crystal & case & method & remark & result \\
\hline
gaseous SiCl2(PMe3) & - & PBE0-D3(BJ) & - & coordination bond length Si-Cl, central atom to ligand 2.164 angstrom; coordination bond length Si-P, central atom to ligand 2.363 angstrom; central Si atomic charge from intrinsic atomic orbitals 0.29 e; QTAIM atomic charge q(Si) at the central atom 1.41 e \\
hydroxylated monoclinic ZrO2(-111), with 4.5 bridging OH per nm² & surface Zr atom (bonded to 6 O, and to Cl of the adsorbate; 1.5 Å below the adsorbate-free surface's top heavy atom) beside intact adsorbed MoO2Cl2, coverage 0.75 per nm² & r2SCAN+rVV10 & a bond of the surface opens & shortest Zr-O bond distance 2.03 angstrom; max. Zr-O bond distance 2.34 angstrom; surface–adsorbate Zr–Cl bond length 2.89 angstrom \\